Computed values

[rev-vdW-DF2] bare Cu(111), ordered monolayer of the carboxylic acid C3H6O2 (R-COOH → RCOO* + ½ H2, R = ethyl), 4.55 molecules per nm², 1 per cell (remark: this kind of calculation missed its lab check): monolayer thickness (from the uncoated surface's top atom to the molecules', not counting H) = 4.5 Å
[rev-vdW-DF2] adsorbate-free TiN(100), ordered monolayer of the thiol C2H6S (R-SH → RS* + ½ H2, R = ethyl), grafting density 3.74 molecules/nm², 1 per simulation cell (remark: this kind of calculation missed its lab check): monolayer thickness (from the uncoated surface's top atom to the molecules', not counting H) = 3.7 Å